{"formula": "H|Si4|CH3 at −2.5% strain with 13×10¹² electrons per cm²", "xc": "Quantum ESPRESSO (PBE, charged gate)", "Stark shift of the band gap [meV]": -45, "gate bias voltage [V]": 1.97, "capacitance-equivalent oxide thickness [nm]": 1.71}
{"formula": "Br/Ge1Si1/H charged with 15×10¹² electrons per square centimeter under 0.5% tension", "xc": "Our DFT code (LDA, rigid bands)", "Stark shift of the band gap [meV]": 37}
{"formula": "F–Si3–CN (ε = +2%, p_2D = 2×10¹³ cm⁻²)", "xc": "r²SCAN", "Stark shift of the band gap [meV]": 7, "gate bias voltage [V]": -3.80, "capacitance-equivalent oxide thickness [nm]": 1.79}